Computed values

| compound | symmetry | system | functional | result | observed |
|---|---|---|---|---|---|
| GdAlO3 perovskite | Pnma | - | HSE06+D3 | spin moment per Gd atom 6.87 μ_B | ordered moment 6.1 μB (for Gd, below 0.83 of the Néel temperature, neutron diffraction) |
| Gd2O3 | Ia-3 | - | rev-vdW-DF2 | spin moment per Gd atom 6.79 μ_B | - |
| GdSi (gadolinium monosilicide) | Pnma | - | DFT-r2SCAN | spin moment per Gd atom 7.22 μ_B | - |
| Cs1 Gd1 Te3 Zn1 | Cmcm | - | optB88-vdW | spin moment per Gd atom 6.89 μ_B | - |
| GdCd4O(BO3)3 | Cm | - | DFT-r2SCAN | spin moment per Gd atom 6.84 μ_B | - |
| GdFe3(BO3)4 | R32 | - | r2SCAN+U | spin moment per Gd atom 6.90 μ_B; spin moment per Fe atom 4.04 μ_B | - |
| perovskite gadolinium manganite | - | - | DFT-PBE | spin moment per Gd atom 6.80 μ_B; spin moment per Mn atom 3.05 μ_B | - |
| hcp Gd | P63/mmc | - | rVV10 | spin moment per Gd atom 7.20 μ_B | ordered moment 6.44 μB (single crystal, for Gd, local 4f moment by spin density integration, below saturation at unstated measurement temperature, excludes conduction electron polarization, polarized neutron diffraction) |
| orthorhombic gadolinium scandium oxide | - | on the r2SCAN structure | PBEsol with its own U and V | spin moment per Gd atom 6.78 μ_B | - |
| GdPd3 | Pm-3m | - | vdW-DF-cx | spin moment per Gd atom 6.93 μ_B | - |
| Gd1 Rh2 Si2 | I4/mmm | - | rev-vdW-DF2 | spin moment per Gd atom 7.00 μ_B | - |
| CsGdHgSe3 | Cmcm | - | revPBE+D3 | spin moment per Gd atom 6.88 μ_B | - |